formula & symmetry & case & functional & result \\
\hline
Li$_{5}$MnPt$_{6}$ & No. 71 & spins ferromagnetic & hybrid DFT (HSE06) & electronic DOS in a window of about ±0.4 eV centered on the Fermi energy 0.250 states/eV per atom; spin polarisation near the Fermi level 5.40 %; largest single-site spin moment (m$_{max}$) 4.201 Bohr magnetons \\
C$_{2}$In$_{12}$NP$_{3}$ & No. 1 & - & DFT (LDA) & electronic DOS in a window of about ±0.4 eV centered on the Fermi energy 0.283 states/eV per atom \\